Computed values

- the 180° domain wall on (100) in polar orthorhombic (Pca21) ZrO2, with the tetragonal pattern reversed and the polar layers in register: RPA@r²SCAN on r²SCAN+rVV10 geometries (remark: not checked against measurements; in a short cell, with convergence untested) domain wall formation energy per unit area 271 mJ/m², coherent wall-motion barrier per step with O passing through the cation plane 11.0 mJ/m²
- H-saturated Si(111) (one H bonded to each top Si atom) after 1.7 HCl per nm² have been adsorbed, reaction HCl(g) → HCl(surface, split or whole), 1.15 nm^2 surface supercell: RPA@PBEsol//r²SCAN+rVV10 (remark: r2SCAN+rVV10 missed its lab check on metals; a rebuilt layer, which a real surface needn't reach) mean ΔE_rxn from zero up to this coverage -0.19 eV
- Mo(110) with one threefold-site O atom per two top-layer Mo atoms (2×1 periodicity), O atom (bonded to C, and to 2 Mo of the surface) of intact adsorbed tricarbonyl(2,3-dimethylbutadiene)ruthenium, adsorbed at an areal density of 0.89/nm²: PBEsol ΔSCF on r²SCAN+rVV10 geometries (remark: not checked against measurements; at best metastable, as a reacted form is lower) ΔBE(O 1s) vs. O bonded to C in Ru(dmbd)(CO)₃(g) (adsorbate-free surface work function added) -2.55 eV
- bilayer of α-In2Se3-type In2S3 (fourfold side down) on α-In2Se3-type In2S3 (fourfold side up) in AcBbA BaAcB stacking, site order: bottom to top, uppercase = anion: optB86b-vdW (remark: not checked against measurements; a layer's own planes slip at some shifts, so it may keep its form only by symmetry; sensitive to the choice of valence shells) interlayer distance between facing atomic planes 3.000 Å
- gaseous Pd(allyl)(OH)⁻, doublet, anion of: (allyl)(hydroxo)palladium: ωB97X-D3(BJ) Hirshfeld charge on Pd 0.34 e, Hirshfeld charge of the allyl group -0.74 e, Hirshfeld (stockholder) charge of coordinated OH -0.60 e, spin population (Hirshfeld) of the palladium atom 0.58, Hirshfeld spin population on the allyl ligand 0.35, Hirshfeld spin population of the OH ligand 0.07
- Ag on the Al site at the Σ3 (112)[11̄0] symmetric tilt grain boundary of CsCl-type NiAl, GB solute coverage = 4.98 atoms nm⁻²: r²SCAN + Landauer transport (remark: this method missed its lab check on pure metals' clean boundaries; the solute changed the boundary's structure; may not be converged) additional specific resistance due to the solute 0.105 fΩ m², RA product 0.396 fΩ m², 1 − T̄ (T̄ = mean electron transmission probability) 29.3 %, G/A (Landauer) 0.7399 ×10¹⁵ S/m²
- H at an interstitial site in a-InGaZnO₄, mean across samples: HSE06 (remark: a learned potential made the glass; not checked against measurements; the RPA puts such levels lower in energy; some of its traps are shallow in r2SCAN, and may ionise in a larger cell) E_CBM − ε(+1/-1), each charge state in its own ground-state site -0.56 eV
- bare W(110) surface, tetrakis(dimethylamido)zirconium adsorbed, simulation cell cross-section 1.13 nm²: rev-vdW-DF2//r²SCAN+rVV10 (remark: this method missed its lab check on desorption) adsorption energy of the intact molecule, negative when bound -3.57 eV
- amorphous Si₃N₄ with 4.3 NH₂ and 4.3 NH per 100 Å² of surface, reaction N-H* + Si2H6 → N-SiH2(SiH3)* + H2, surface cell area 1.16 nm², p = 10 Pa: transition-state theory on ωB97M-V//r²SCAN+rVV10 (remark: r2SCAN+rVV10 missed its lab check on sticking probabilities; a lower path may exist; its edge-sharing tetrahedra may be unusually reactive; one patch of a glass that a learned potential made; the slab has a lower form) k_B T² d ln k/dT for the reaction from the adsorbed state at 250 °C 1.47 eV, log10 of the surface reaction rate constant relative to the adsorbed state, k in s⁻¹, T = 250 °C -2.6, log10(k_−1/s⁻¹) for the reverse step at 250 °C -7.3, log10 of the probability of reaction per gas-surface collision at 250 °C -14.0
- Sn-substitutional Sb in freestanding ML SnO: rev-vdW-DF2 (remark: a lower bound, as the guest's own compounds aren't counted; not checked against measurements) E_f(q = 0), Sn-rich, μ_Sb = μ(solid Sb) 1.80 eV, E_f(q = 0), O-rich, μ_Sb = μ(solid Sb) -0.82 eV
- Si₀.₅Ge₀.₅(100)-(2×1), one H per dimer atom, with 6.5 H per nm² then replaced by Cl, reaction H(surface) + 1/2 Cl2(g) → Cl(surface) + 1/2 H2(g), 1.23 nm^2 surface supercell: HSE06//r²SCAN+rVV10 (remark: r2SCAN+rVV10 missed its lab check on metals; one random arrangement of the alloy) mean ΔE_rxn from zero up to this coverage -1.48 eV
- gaseous PH2Cl, name: chlorophosphine: ωB97X-D3(BJ) mode 1 harmonic frequency (6 modes sorted low to high) 533 cm-1, mode 2 harmonic frequency (6 modes sorted low to high) 865 cm-1, mode 3 harmonic frequency (6 modes sorted low to high) 889 cm-1, mode 4 harmonic frequency (6 modes sorted low to high) 1136 cm-1, mode 5 harmonic frequency (6 modes sorted low to high) 2442 cm-1, mode 6 harmonic frequency (6 modes sorted low to high) 2450 cm-1
- purple plague (AuAl2) (space group Fm-3m), (001) top surface, current in that plane and perpendicular to [110], single crystal with fully diffuse surfaces: r²SCAN + a Boltzmann size-effect model (remark: not checked against measurements; its bulk resistivity comes from a calculation that missed its lab check) line resistivity at 295 K (5 nm CD, aspect ratio 1) 28.2 μΩ-cm, line resistivity at 295 K (10 nm CD, aspect ratio 1) 16.8 μΩ-cm, line resistivity at 295 K (20 nm CD, aspect ratio 1) 11.1 μΩ-cm
- rutile-type TiO₂–SiO₂ superlattice with (001) interfaces, alternating 7 and 1 cation layers, zero stress, space group C2/m, ideal rutile axes with a ≤ b: r²SCAN+rVV10 (remark: not checked against measurements) a-axis length 4.536 Å, lattice parameter b 4.536 Å, c-axis length 2.922 Å, V/f.u. 30.07 Å3, maximum lattice angle deviation from 90° 0.1 degrees
- 5-atom Ag cluster on Ru(0001), with a full layer of H in fcc hollows, most stable 3D or vertical isomer: r²SCAN+rVV10 shortest Ag-Ag distance in the cluster 2.67 Å, d_min to surface H 2.04 Å, Bader charge transfer from the cluster to the support (positive when the cluster loses electrons) 0.69 e, net spin magnetization of the cluster by Hirshfeld partitioning 0.0 μB, cluster–substrate binding energy excluding the relaxation of the detached cluster (positive = bound) 5.68 eV
- bare, unpassivated (110) RuAl, intact adsorbed CH2, adsorbed at an areal density of 1.00/nm²: r²SCAN on r²SCAN+rVV10 geometries work function after adsorption 4.62 eV